Calculated properties

| formula | system | theory | remark | reacting Si–I bond distance at the saddle point [angstrom] | reacting Hf–O bond distance at the saddle point [angstrom] | reacting Si–O bond distance at the saddle point [angstrom] | reacting Hf–I bond distance at the saddle point [angstrom] |
|---|---|---|---|---|---|---|---|
| a-HfO2 slab with 6.7 surface OH per nm² | reaction O-[C4H12NSi]* + HfI4 → O-HfI3* + [C4H12NSi]I at a full inhibitor layer of bis(dimethylamino)dimethylsilane (bound by SiMe2(NMe2)2 + H* → SiC4H12N* + C2H7N; 1.7 per nm²), less one molecule per cell,, A = 1.19 nm² per cell | r2SCAN+rVV10 | one patch of a glass that a learned potential made | 3.53 | 1.94 | 2.77 | 2.89 |
| a-SiO2 slab with 4.1 surface OH per nm² | reaction O-[C4H12NSi]* + HfI4 → O-HfI3* + [C4H12NSi]I at a full inhibitor layer of bis(dimethylamino)dimethylsilane (bound by SiMe2(NMe2)2 + H* → SiC4H12N* + C2H7N; 2.1 per nm²), A = 1.45 nm² per cell | r2SCAN+rVV10 | one patch of a glass that a learned potential made; the slab has a lower form | 2.65 | 2.24 | 2.01 | 3.08 |